Computed values

* elemental silicon (Si), Fe substitutional (Fe(Si)), net spin 4 μB at charge 0 and 5 μB at charge -1: HSE06 (remark: the spin is unsure; the carrier changes its orbital on the way; such barriers missed their lab check, and real ones can be far lower) classical activation energy for electron capture at charge 0, from the CC diagram 1.44 eV, activation barrier for capture of an electron at charge 0, Marcus model 1.35 eV, Marcus barrier for hole capture in charge state -1 0.30 eV